Crystal  Symmetry  System  Method  Calculated smallest direct gap [eV]
PbZnSSe  R3m  -  GLLB-SC  2.769
ordered Sc0.5Al0.5N  P-6m2  at the lattice parameters of GaAlN2  rSCAN  2.843